Simulation summary

Calculations on WO(P2O7) (C2/m, monoclinic) with r2SCAN+rVV10 yield a computed Kane energy of the transition across the least direct gap of 0.00 eV.

Calculations on BiMnTe2I (R3m, rhombohedral) with HSE06 yield a computed band gap of 1.73 eV.